According to r²SCAN, Al7 P1 Y12 [I4/mcm] has a mean Bader basin volume (Y) of 19.0 Å³, a mean Bader basin volume (Al) of 37.1 Å³ and a mean Bader basin volume (P) of 30.0 Å³.
At the r2SCAN+rVV10 level, Cl3 Cs1 Li1 Tl1 [P2$_{1}$/m] shows a mean Bader basin volume (Cs) of 37.4 Å³, a mean Bader basin volume (Li) of 3.7 Å³, a mean Bader basin volume (Tl) of 32.9 Å³ and a mean Bader basin volume (Cl) of 35.4 Å³.
At the r2SCAN+rVV10 level, Cs7 Fe4 S8 [Cc] shows a mean Bader basin volume (Cs) of 37.9 Å³, a mean Bader basin volume (Fe) of 11.5 Å³ and a mean Bader basin volume (S) of 34.7 Å³.
At the r²SCAN level, TiTaRh [C2/m] shows a mean Bader basin volume (Ti) of 10.7 Å³, a mean Bader basin volume (Ta) of 17.5 Å³ and a mean Bader basin volume (Rh) of 19.8 Å³.
At the r2SCAN+rVV10 level, AuSn3Se4 [I4/mmm] shows a mean Bader basin volume (Au) of 23.4 Å³, a mean Bader basin volume (Sn) of 21.8 Å³ and a mean Bader basin volume (Se) of 26.9 Å³.
At the r²SCAN level, Ag5 Au1 F4 [Cm] shows a mean Bader basin volume (Ag) of 17.9 Å³, a mean Bader basin volume (Au) of 21.4 Å³ and a mean Bader basin volume (F) of 12.6 Å³.
At the r²SCAN level, Ga2 O5 Pb1 [Cmcm] shows a mean Bader basin volume (Pb) of 14.9 Å³, a mean Bader basin volume (Ga) of 7.5 Å³ and a mean Bader basin volume (O) of 13.9 Å³.
According to r²SCAN, Co4 Cu1 S8 [F$\bar{4}$3m] has a mean Bader basin volume (Cu) of 13.0 Å³, a mean Bader basin volume (Co) of 9.0 Å³ and a mean Bader basin volume (S) of 19.6 Å³.
At the r²SCAN level, Ag4 Ga4 Y3 [Immm] shows a mean Bader basin volume (Y) of 16.3 Å³, a mean Bader basin volume (Ag) of 22.4 Å³ and a mean Bader basin volume (Ga) of 21.1 Å³.
According to r2SCAN+rVV10, Cl6 In1 K1 Sn1 [P312] has a mean Bader basin volume (K) of 21.9 Å³, a mean Bader basin volume (In) of 13.6 Å³, a mean Bader basin volume (Sn) of 22.8 Å³ and a mean Bader basin volume (Cl) of 34.5 Å³.
At the r²SCAN level, Ba2 Ir1 Pd1 Zn6 [Fm$\bar{3}$m] shows a mean Bader basin volume (Ba) of 28.0 Å³, a mean Bader basin volume (Ir) of 26.8 Å³, a mean Bader basin volume (Pd) of 23.4 Å³ and a mean Bader basin volume (Zn) of 21.0 Å³.
According to r²SCAN, Cu3 La1 Rh2 [P6/mmm] has a mean Bader basin volume (La) of 20.0 Å³, a mean Bader basin volume (Rh) of 17.2 Å³ and a mean Bader basin volume (Cu) of 13.8 Å³.
At the r²SCAN level, Ge3 Ni1 Y2 [Pmm2] shows a mean Bader basin volume (Y) of 15.9 Å³, a mean Bader basin volume (Ni) of 17.9 Å³ and a mean Bader basin volume (Ge) of 22.8 Å³.
According to r²SCAN, P1 Pd12 Y4 [Im$\bar{3}$m] has a mean Bader basin volume (Y) of 13.8 Å³, a mean Bader basin volume (Pd) of 18.7 Å³ and a mean Bader basin volume (P) of 12.4 Å³.
At the r2SCAN+rVV10 level, B1 Cl1 H5 N1 [Cmc2$_{1}$] shows a mean Bader basin volume (N) of 13.4 Å³, a mean Bader basin volume (H) of 6.2 Å³, a mean Bader basin volume (B) of 2.8 Å³ and a mean Bader basin volume (Cl) of 30.7 Å³.
According to r2SCAN+rVV10, C12H13Br2N3Pd [P-1] has a mean Bader basin volume (N) of 11.0 Å³, a mean Bader basin volume (H) of 6.2 Å³, a mean Bader basin volume (Pd) of 19.6 Å³, a mean Bader basin volume (C) of 10.4 Å³ and a mean Bader basin volume (Br) of 36.3 Å³.
According to r²SCAN, Hf6RuIr5 [P2/m] has a mean Bader basin volume (Hf) of 12.4 Å³, a mean Bader basin volume (Ru) of 20.0 Å³ and a mean Bader basin volume (Ir) of 22.6 Å³.
According to r²SCAN, Ca2Pt3Al4Ge [P-4m2] has a mean Bader basin volume (Ca) of 13.7 Å³, a mean Bader basin volume (Pt) of 35.1 Å³, a mean Bader basin volume (Al) of 7.9 Å³ and a mean Bader basin volume (Ge) of 25.0 Å³.
According to r2SCAN+rVV10, Ir1 Ru1 Te6 [P$\bar{1}$] has a mean Bader basin volume (Ru) of 17.5 Å³, a mean Bader basin volume (Ir) of 20.5 Å³ and a mean Bader basin volume (Te) of 27.1 Å³.
At the r²SCAN level, Ca1 In7 Ni5 [Imm2] shows a mean Bader basin volume (Ca) of 13.6 Å³, a mean Bader basin volume (Ni) of 14.9 Å³ and a mean Bader basin volume (In) of 20.1 Å³.
At the r²SCAN level, Cu3 Pd1 Sr3 [C2/m] shows a mean Bader basin volume (Sr) of 21.9 Å³, a mean Bader basin volume (Pd) of 29.7 Å³ and a mean Bader basin volume (Cu) of 28.2 Å³.
At the r2SCAN+U level, delafossite CoPdO$_{2}$ shows a mean Bader basin volume (Co) of 7.0 Å³, a mean Bader basin volume (Pd) of 15.7 Å³ and a mean Bader basin volume (O) of 9.2 Å³.
According to r2SCAN+rVV10, Ca1 Se3 Zr1 [Pnma] has a mean Bader basin volume (Ca) of 14.2 Å³, a mean Bader basin volume (Zr) of 13.4 Å³ and a mean Bader basin volume (Se) of 31.8 Å³.
At the r²SCAN level, Hf1 Mg2 Pt3 [P$\bar{3}$m1] shows a mean Bader basin volume (Mg) of 5.3 Å³, a mean Bader basin volume (Hf) of 12.2 Å³ and a mean Bader basin volume (Pt) of 25.7 Å³.